DFT results

Task: estimate the r2SCAN+rVV10 result for Bi₂GaBa (C2/c).
Answer: Ba 5d partial density of states at the Fermi level per eV per Ba atom 0.36, Ga 4s partial density of states at the Fermi level per eV per Ga atom 0.093, Ga 4p partial density of states at the Fermi level per eV per Ga atom 0.18, Bi 6s partial density of states at the Fermi level per eV per Bi atom 0.030 and Bi 6p partial density of states at the Fermi level per eV per Bi atom 0.48

Task: estimate the DFT-r2SCAN result for Au₄CaGe₂ (C2/m).
Answer: Ca 3d partial density of states at the Fermi level per eV per Ca atom 0.14, Au 5d partial density of states at the Fermi level per eV per Au atom 0.049, Ge 4s partial density of states at the Fermi level per eV per Ge atom 0.046 and Ge 4p partial density of states at the Fermi level per eV per Ge atom 0.24

Q: What does DFT-r2SCAN give for IrRhYGe₂ (P4/nmm)?
A: The Y 4d partial density of states at the Fermi level per eV per Y atom is 0.76, the Rh 4d partial density of states at the Fermi level per eV per Rh atom is 0.50, the Ir 5d partial density of states at the Fermi level per eV per Ir atom is 0.36, the Ge 4s partial density of states at the Fermi level per eV per Ge atom is 0.044 and the Ge 4p partial density of states at the Fermi level per eV per Ge atom is 0.35.

Task: estimate the DFT-r2SCAN result for BaAu5Ga2 (Immm).
Answer: Ba 5d partial density of states at the Fermi level per eV per Ba atom 0.51, Au 5d partial density of states at the Fermi level per eV per Au atom 0.083, Ga 4s partial density of states at the Fermi level per eV per Ga atom 0.093 and Ga 4p partial density of states at the Fermi level per eV per Ga atom 0.55

Q: What does DFT-r2SCAN give for MoNbTa₁₄ (Cmmm)?
A: The Ta 5d partial density of states at the Fermi level per eV per Ta atom is 0.97, the Nb 4d partial density of states at the Fermi level per eV per Nb atom is 1.08 and the Mo 4d partial density of states at the Fermi level per eV per Mo atom is 0.65.

Task: estimate the DFT-r2SCAN result for Co₂TmB₂C (I4/mmm).
Answer: Tm 5d partial density of states at the Fermi level per eV per Tm atom 0.19, Co 3d partial density of states at the Fermi level per eV per Co atom 0.98, B 2p partial density of states at the Fermi level per eV per B atom 0.085 and C 2p partial density of states at the Fermi level per eV per C atom 0.15

Task: estimate the DFT-r2SCAN result for VTaP (P6̄2m).
Answer: Ta 5d partial density of states at the Fermi level per eV per Ta atom 0.29, V 3d partial density of states at the Fermi level per eV per V atom 0.83 and P 3p partial density of states at the Fermi level per eV per P atom 0.065

Q: What does DFT-r2SCAN give for Ti2NiC (Cmcm)?
A: The Ti 3d partial density of states at the Fermi level per eV per Ti atom is 0.54, the Ni 3d partial density of states at the Fermi level per eV per Ni atom is 0.29 and the C 2p partial density of states at the Fermi level per eV per C atom is 0.090.

Q: What does DFT-r2SCAN give for La4RhZn (F-43m)?
A: The La 5d partial density of states at the Fermi level per eV per La atom is 0.84, the La 4f partial density of states at the Fermi level per eV per La atom is 0.080, the Rh 4d partial density of states at the Fermi level per eV per Rh atom is 0.21 and the Zn 3d partial density of states at the Fermi level per eV per Zn atom is 0.007.

Task: estimate the DFT-r2SCAN result for AgPd₆Ba₂Ge (C2/m).
Answer: Ba 5d partial density of states at the Fermi level per eV per Ba atom 0.22, Pd 4d partial density of states at the Fermi level per eV per Pd atom 0.19, Ag 4d partial density of states at the Fermi level per eV per Ag atom 0.042, Ge 4s partial density of states at the Fermi level per eV per Ge atom 0.041 and Ge 4p partial density of states at the Fermi level per eV per Ge atom 0.62

Task: estimate the DFT-r2SCAN result for In₂ZnCu (Amm2).
Answer: Cu 3d partial density of states at the Fermi level per eV per Cu atom 0.071, Zn 3d partial density of states at the Fermi level per eV per Zn atom 0.008, In 5s partial density of states at the Fermi level per eV per In atom 0.093 and In 5p partial density of states at the Fermi level per eV per In atom 0.33

Q: What does DFT-r2SCAN give for In₈RhSc₂ (P4/mmm)?
A: The Sc 3d partial density of states at the Fermi level per eV per Sc atom is 0.58, the Rh 4d partial density of states at the Fermi level per eV per Rh atom is 0.38, the In 5s partial density of states at the Fermi level per eV per In atom is 0.069 and the In 5p partial density of states at the Fermi level per eV per In atom is 0.20.

Task: estimate the DFT-r2SCAN result for Zn₂CuZr (F4̄3m).
Answer: Zr 4d partial density of states at the Fermi level per eV per Zr atom 0.78, Cu 3d partial density of states at the Fermi level per eV per Cu atom 0.096 and Zn 3d partial density of states at the Fermi level per eV per Zn atom 0.010

Q: What does DFT-r2SCAN give for ScMgRhCu (F-43m)?
A: The Sc 3d partial density of states at the Fermi level per eV per Sc atom is 0.93, the Rh 4d partial density of states at the Fermi level per eV per Rh atom is 0.47 and the Cu 3d partial density of states at the Fermi level per eV per Cu atom is 0.087.

Task: estimate the DFT-r2SCAN result for Cu₃Se₂S (Cc).
Answer: Cu 3d partial density of states at the Fermi level per eV per Cu atom 0.58, Se 4p partial density of states at the Fermi level per eV per Se atom 1.06 and S 3p partial density of states at the Fermi level per eV per S atom 0.81

Q: What does DFT-r2SCAN give for In₅PdZr (P4/mmm)?
A: The Zr 4d partial density of states at the Fermi level per eV per Zr atom is 0.83, the Pd 4d partial density of states at the Fermi level per eV per Pd atom is 0.16, the In 5s partial density of states at the Fermi level per eV per In atom is 0.087 and the In 5p partial density of states at the Fermi level per eV per In atom is 0.21.